formula  space group  system  method  remark  result
a-InGaZnO₄ (6.9 OH/nm²)  -  band of the antisymmetric Ga-O stretch of OH bonded to Ga and W (mixed with the skeletal bend at W bonded to four F and three O; symmetric W-O stretch of OH bonded to Ga and W; one mode per cell) at the reacting site after the step O-WF5* + H2O → O-WF4(OH)* + HF (earlier: WF6 binds at O-H and loses F as HF), 1.2 nm² cell  PBEsol  such values missed their lab check in r2SCAN+rVV10; one small patch, and a learned potential made the glass; the product may have lower forms  harmonic wavenumber 474 cm-1
zinc-blende ZnS(110), with one H2S for each top Zn, a third of them split into SH and H  -  band of the symmetric S-H stretch of hydrogen-bonded SH2 bonded to Zn (one mode per cell) at the reacting site after the step S-H* + MoO2Cl2 → S-MoO2Cl* + HCl, 1.2 nm² cell  r2SCAN+rVV10  the product may have lower forms  harmonic wavenumber 2379 cm-1; harmonic wavenumber with D in place of H 1707 cm-1
amorphous Si3N4 with 4.3 NH2 and 4.3 NH per nm²  -  band of the symmetric N-H stretch of NH2 bonded to Si (the higher in wavenumber of 2 such; one mode per cell) at the reacting site after the step N-H* + SiMe3(NMe2) → N-SiMe3* + HNMe2, 1.2 nm² cell  r2SCAN+rVV10  such values missed their lab check in r2SCAN+rVV10; one small patch, and a learned potential made the glass; the product may have lower forms  harmonic wavenumber 3502 cm-1; anharmonic wavenumber (Morse estimate) 3345 cm-1; harmonic wavenumber with D in place of H 2533 cm-1
bare Cu(111)  -  band of the C-C stretch of CH bonded to two C (mixed with the C-C stretch of CH bonded to two C and Cu; bend of CH bonded to two C and Cu; one mode per cell) at the reacting site after the step RuCp2 → Ru(C5H5)* + C5H5*, 0.9 nm² cell  r2SCAN+rVV10  such values missed their lab check in r2SCAN+rVV10; the product may have lower forms  harmonic wavenumber 1345 cm-1; harmonic wavenumber with D in place of H 1316 cm-1
uncovered (111) face of iridium  -  band of the C-C stretch of CH bonded to two C and Ir (mixed with the C-C stretch of C bonded to three C; one mode per cell) at the reacting site after the step Pt(MeCp)Me3 → Pt(MeCp)Me2* + Me*, 1.0 nm² cell  rev-vdW-DF2  such values missed their lab check in r2SCAN+rVV10; other bonds also changed, which the equation doesn't show; the product may have lower forms  harmonic wavenumber 1290 cm-1
α-cristobalite SiO2(101) with 4.9 single silanols per nm²  -  band of the symmetric C-H stretch of CH3 bonded to O (2 modes per cell) at the reacting site after the step O-Hf(OMe)3* + H2O → O-Hf(OH)(OMe)2* + MeOH (earlier: Hf(OMe)4 monomer binds at O-H and loses OMe as MeOH), 1.6 nm² cell  PBEsol  such values missed their lab check in r2SCAN+rVV10; the product may have lower forms  harmonic wavenumber (intensity-weighted mean) 2913 cm-1
bare Mo(110)  -  band of the symmetric Mo-N stretch of N bonded to two C and two Mo (mixed with the motion of the slab's own bonds; one mode per cell) at the reacting site after the step SiMe3(NMe2) → SiMe3* + NMe2*, 1.1 nm² cell  rev-vdW-DF2  such values missed their lab check in r2SCAN+rVV10; the product may have lower forms  harmonic wavenumber 307 cm-1
Si(111), with one OH on each top Si atom  -  band of the symmetric Si-C stretch of CH3 bonded to Si (mixed with the symmetric Si-O stretch of O bonded to two Si; one mode per cell) at the reacting site after the step O-H* + SiMe3(NMe2) → O-SiMe3* + HNMe2, 1.2 nm² cell  rev-vdW-DF2  an idealized termination; the product may have lower forms  harmonic wavenumber 632 cm-1
α-Al₂O₃(0001) (hydroxylated, bridging OH: 15.3 nm⁻²)  -  gain peak (mostly the O-H stretch of OH bonded to two Al) in the infrared difference spectrum (after less before, reacting groups only, field normal to the surface, 20 cm-1 line width) of the step O-H* + O-SiMe2(NMe2)* → (O)2SiMe2* + HNMe2 (earlier: SiMe2(NMe2)2 binds at O-H and loses NMe2 as HNMe2), 1.4 nm² cell  r2SCAN+rVV10  such values missed their lab check in r2SCAN+rVV10; the product may have lower forms  harmonic wavenumber 3872 cm-1
bare Ru(0001)  -  band of the antisymmetric deformation of CH3 bonded to three Ru (2 modes per cell) at the reacting site before the step Me* → CH2* + H* (earlier: Me is adsorbed alone), 1.0 nm² cell  PBEsol  such values missed their lab check in r2SCAN+rVV10  harmonic wavenumber (intensity-weighted mean) 1223 cm-1
hydroxylated (001) face of monoclinic-phase HfO₂ with bridge-bonded OH at an areal density of 7.6 nm⁻²  -  band of the antisymmetric Hf-O stretch of O bonded to three Hf (mixed with the skeletal bend at Hf bonded to three Cl and three O; the lower in wavenumber of 2 such; one mode per cell) at the reacting site before the step O-H* + O-HfCl3* → (O)2HfCl2* + HCl (earlier: HfCl4 binds at O-H and loses Cl as HCl; one surface proton had also moved), 1.1 nm² cell  PBEsol  such values missed their lab check in r2SCAN+rVV10; less sure, as it couples to atoms that were held  harmonic wavenumber 583 cm-1
hexagonal La2O3  P-3m1  Al on La's site next to a vacancy of O, charge -1, at a 4-fold site of O, C1 but nearly Cs symmetry, local vibrational mode: the highest of 2  r2SCAN  its lab check passed, but had no case like this  harmonic wavenumber 587 cm-1; harmonic wavenumber (¹⁸O in place of ¹⁶O at an O 1.84 Å from the defect's Al) 581 cm-1
HZO  Pc, no. 7  defect pair of a silicon substitutional on hafnium and a carbon substitutional on oxygen (SiHf–CO), polar orthorhombic phase, Hf and Zr in alternate (001) planes, charge -2, at a 4-fold site of O, C1 symmetry, local vibrational mode: the highest of 3  PBEsol at r2SCAN's lattice  its lab check passed, but had no case like this; the structure may be metastable in r2SCAN  harmonic wavenumber 878 cm-1
gallium(III) nitride  -  defect pair of a silicon substitutional on gallium and a scandium substitutional on gallium (SiGa–ScGa), charge +1, C1 symmetry, local vibrational mode: the highest of 7, mainly a stretch of N-Si  RPBE at r2SCAN's lattice  -  harmonic wavenumber 810 cm-1
uncovered (111) face of rhodium  -  band of the bend of CH bonded to two C and Co (mixed with the C-C stretch of CH bonded to two C and Co; the 3rd highest in wavenumber of 6 such; 2 modes per cell) at the reacting site after the step CoCp(CO)2 → Co(C5H5)(CO)* + CO*, 1.0 nm² cell  rev-vdW-DF2  such values missed their lab check in r2SCAN+rVV10; the product may have lower forms  harmonic wavenumber (intensity-weighted mean) 1036 cm-1
Si₀.₅Ge₀.₅(100) with OH on the Si atom and H on the Ge atom of every dimer, alternating sides along the row  -  band of the bend of GeH bonded to three Si (2 modes per cell) at the reacting site after the step O-H* + SiMe3(NMe2) → O-SiMe3* + HNMe2, 1.2 nm² cell  PBEsol  one random arrangement of the alloy; the product may have lower forms  harmonic wavenumber (intensity-weighted mean) 539 cm-1
bare Ta(110)  -  band of the bend of CH bonded to two C and two Ta (mixed with the skeletal bend at CH bonded to two C and two Ta; the 8th highest in wavenumber of 9 such; one mode per cell) at the reacting site after the step RuCp2 → Ru(C5H5)* + C5H5*, 1.2 nm² cell  r2SCAN+rVV10  such values missed their lab check in r2SCAN+rVV10; the product may have lower forms  harmonic wavenumber 767 cm-1
diamond-cubic Ge  Fd-3m  Al on Ge's site next to Bi on Ge's site, at the measured lattice, charge 0, C3v symmetry, local vibrational mode: the 2nd highest of 2, mainly a stretch of Bi-Al  PBEsol  -  harmonic wavenumber (64-site cell, one k-point) 293 cm-1
zinc-blende GaAs  F-43m  Si on Ga's site next to a vacancy of Ga, charge 0, Cs symmetry, local vibrational mode: the 2nd highest of 3  RPBE at r2SCAN's lattice  the ground state's spin is unsure  harmonic wavenumber (64-site cell, one k-point) 364 cm-1
cubic yttrium(III) oxide  Ia3̄, no. 206  defect pair of a silicon substitutional on yttrium and a silicon substitutional on yttrium (SiY–SiY), charge +2, C1 symmetry, local vibrational mode: the 2nd highest of 8  HSE06 at r2SCAN's lattice  its lab check passed, but had no case like this  harmonic wavenumber 828 cm-1
β-Ga2O3  C2/m  Be on Ga's site next to Ti on Ga's site, charge 0, at a 4-fold site of Ga and a 6-fold site of Ga, C1 symmetry, local vibrational mode: the only one  RPBE at r2SCAN's lattice  its lab check passed, but had no case like this; may lie within the host's longitudinal optical band  harmonic wavenumber 816 cm-1
(101̄0) face of AlN whose topmost Al atoms each carry one NH₂ and whose topmost N atoms each carry one H  -  band of the antisymmetric Al-N stretch of NH bonded to three Al (one mode per cell) at the reacting site after the step N-H* + HfCl4 → N-HfCl3* + HCl, 0.9 nm² cell  PBEsol  the product may have lower forms; less sure, as it couples to atoms that were held  harmonic wavenumber 687 cm-1
zirconium orthosilicate  I4₁/amd, no. 141  defect pair of a hydrogen interstitial defect and an yttrium substitutional on zirconium (Hᵢ–Y_{Zr}), charge 0, C1 symmetry, local vibrational mode: the highest of 4, mainly a stretch of O-H  HSE06 at r2SCAN's lattice  the structure may be metastable in r2SCAN; rough, as the stretch pulls hard on its neighbours  harmonic wavenumber 3320 cm-1
3C-silicon carbide  F4̄3m, no. 216  nitrogen interstitial defect (Nᵢ), 3C polytype, charge 0, C2v symmetry, local vibrational mode: the highest of 4, mainly a stretch of C-N  r2SCAN  -  harmonic wavenumber 1314 cm-1; harmonic wavenumber (¹⁵N in place of ¹⁴N at the defect's N) 1294 cm-1; harmonic wavenumber (¹³C in place of ¹²C at a C 1.39 Å from the defect's N) 1288 cm-1